Measurements on CdTe (F-43m) find an ionisation energy of 5.7 eV. wurtzite cadmium(II) telluride(10-10) (12.1 Å slab) was studied in PBE, where its ionization energy equals 5.31 eV.